Calculations on a regular Al–O bond near the Al2SiO5/GaN(0001) interface (1.1 Å into the amorphous Al2SiO5 from interface 2, the N face, (000-1), of GaN against Al2SiO5, total charge 0, reaction: Al-O + H2 → Al-H + H-O) with r²SCAN + harmonic transition-state theory (remark: one path at one site in one model; the bonds that change differ from those named; the products have a lower arrangement; only H's modes are counted, with one too many at the saddle; no tunnelling; not checked against measurements) yield a kinetic isotope effect on the reverse rate, hydrogen over deuterium (at 125 °C) of 1.0 and a kinetic isotope effect on the reverse rate, hydrogen over deuterium (at 400 °C) of 1.0.
With r²SCAN + harmonic transition-state theory, we obtain for V_O defect in the interface region of HfSiO4 on Si(001) (2.7 Å into the amorphous HfSiO4 from interface 1, the upper (001) face of Si against HfSiO4, total charge 0, reaction: the O vacancy + H2 → 2 H on its cations) (remark: one path at one site in one model; the end differs between HSE06 and r2SCAN; only H's modes are counted; no tunnelling; not checked against measurements) a kinetic isotope effect on the reverse rate, hydrogen over deuterium (at 125 °C) of 2.6 and a kinetic isotope effect on the reverse rate, hydrogen over deuterium (at 400 °C) of 1.9.
With r²SCAN + harmonic transition-state theory, we obtain for a Si3≡Si• dangling bond near the HfO2/Si(001) interface (0.7 Å into the Si from interface 2, the lower (001) face of Si against HfO2, total charge -1, reaction: Si-H + H in a bond of the channel → bare Si + H2) (remark: one path at one site in one model; only one step of a longer route, starting from an intermediate; the products have a lower arrangement; only H's modes are counted; no tunnelling; the same calculation in HSE06 missed its lab check) a kinetic isotope effect on the reverse rate, hydrogen over deuterium (at 125 °C) of 2.4 and a kinetic isotope effect on the reverse rate, hydrogen over deuterium (at 400 °C) of 2.2.
With r²SCAN + harmonic transition-state theory, we obtain for a dangling-bond center on nitrogen bonded to two silicon atoms in the interfacial region of SiO2 on Si3N4 (4.9 Å into the amorphous Si3N4 from interface 1, total charge +1, reaction: N-H → bare N + H on a nearby anion) (remark: one path at one site in one model; the products have a lower arrangement; only H's modes are counted; no tunnelling; not checked against measurements) a kinetic isotope effect on the reverse rate, hydrogen over deuterium (at 125 °C) of 3.7 and a kinetic isotope effect on the reverse rate, hydrogen over deuterium (at 400 °C) of 2.3.
Calculations on a regular O atom near the interface of SiO2 on Si0.5Ge0.5(001) strained to Si (0.5 Å into the amorphous SiO2 from interface 1, total charge +1, reaction: H in a bond of the channel → H on the interface's O) with r²SCAN + harmonic transition-state theory (remark: one path at one site in one model; only H's modes are counted; no tunnelling; not checked against measurements) yield a kinetic isotope effect on the reverse rate, hydrogen over deuterium (at 125 °C) of 5.1 and a kinetic isotope effect on the reverse rate, hydrogen over deuterium (at 400 °C) of 2.7.
With r²SCAN + harmonic transition-state theory, we obtain for a Ge3≡Ge• dangling bond near the SiO2/Ge(001) interface (1.1 Å into the Ge from interface 2, total charge +1, reaction: Ge-H → bare Ge + H in a nearby bond) (remark: one path at one site in one model; the products have a lower arrangement; a carrier stays in the bands, so the reacting atoms have another charge; only H's modes are counted; no tunnelling; not checked against measurements) a kinetic isotope effect on the reverse rate, hydrogen over deuterium (at 125 °C) of 1.7 and a kinetic isotope effect on the reverse rate, hydrogen over deuterium (at 400 °C) of 1.5.